First-principles data

| crystal | space group | system | method | remark | surface energy [J m⁻²] |
|---|---|---|---|---|---|
| (101̄4) YSc(BO₃)₂ surface | R3̄, no. 148 | - | r2SCAN | - | 0.93 |
| NbMo6 | R-3m | (20-25) surface | r2SCAN | - | 3.21 |
| (102̄) RbNaCd₃O₄ surface | Cm, no. 8 | - | r2SCAN | may be polar | 0.59 |
| ScZr2N2 | Immm | (010) surface | r2SCAN | - | 1.59 |
| (201) cubic rhodium silicide surface | P2₁3, no. 198 | - | PBEsol | - | 1.91 |
| Sc4Ni2In5 | P2/m | (20-1) surface, no spin | r2SCAN | - | 1.19 |
| (101) HfTaAs surface | Pnma, no. 62 | - | r2SCAN | - | 1.97 |
| (110) HfTa₃Si₂ surface | Fmm2, no. 42 | - | r2SCAN | - | 2.54 |
| (100) Nb₂Ru₆B surface | Fm3̄m, no. 225 | - | r2SCAN | - | 2.98 |
| (150) YCuSi₂ surface | Cmcm, no. 63 | - | r2SCAN | - | 1.10 |
| YCuSb2 | P4/nmm | (111) surface | r2SCAN | - | 0.78 |
| (101̄) KSb₂Se₄ surface | P1̄, no. 2 | - | r2SCAN+rVV10 | - | 0.24 |